Calculated properties

At the PBEsol+DMFT level, a (010) slab of LaRu$_2$B$_2$ (lanthanum ruthenium boride) (around 9 Å in thickness) shows a highest long-lived on-site d-electron moment in the paramagnetic (PM) phase of 0.143 μ_B, a max. instantaneous d moment of 1.520 μ_B and a mass enhancement m*/m of 1.136.
At the PBEsol+DMFT level, a Mo-for-Ga substitution (Mo$_{\mathrm{Ga}}$) in alpha-AgGaO$_2$ (substituted fraction x = 1/7) shows a highest long-lived on-site d-electron moment in the paramagnetic (PM) phase of 2.750 μ_B and a max. instantaneous d moment of 2.926 μ_B.
At the PBEsol+DMFT level, the (100) surface of MnRh2Sb [I4/mmm] (4.1 Å film) shows a highest long-lived on-site d-electron moment in the paramagnetic (PM) phase of 4.184 μ_B and a max. instantaneous d moment of 4.248 μ_B.
According to PBEsol+DMFT, Zr$_3$Ti$_3$CoSe$_2$ (zirconium titanium cobalt selenide) [P$\bar{6}$2m] has a highest long-lived on-site d-electron moment in the paramagnetic (PM) phase of 0.153 μ_B, a max. instantaneous d moment of 1.625 μ_B and a mass enhancement m*/m of 1.151.
At the PBEsol+DMFT level, a Sn-for-B substitution (Sn$_{\mathrm{B}}$) in MnB$_2$GeO$_6$ [R$\bar{3}$] (substituted fraction x = 1/8) shows a highest long-lived on-site d-electron moment in the paramagnetic (PM) phase of 4.880 μ_B and a max. instantaneous d moment of 4.892 μ_B.
According to PBEsol+DMFT, the Ta-Nb compound Ta$_4$Nb$_3$ [P6/mmm] has a highest long-lived on-site d-electron moment in the paramagnetic (PM) phase of 0.057 μ_B, a max. instantaneous d moment of 1.721 μ_B and a mass enhancement m*/m of 1.030.
According to PBEsol+DMFT, the (010) surface of CuGeO$_3$ [P2$_1$/c] (film 6.8 angstroms in thickness) has a highest long-lived on-site d-electron moment in the paramagnetic (PM) phase of 0.870 μ_B and a max. instantaneous d moment of 0.947 μ_B.
According to PBEsol+DMFT, NbCl$_3$I [C2/m] has a highest long-lived on-site d-electron moment in the paramagnetic (PM) phase of 0.077 μ_B and a max. instantaneous d moment of 1.551 μ_B.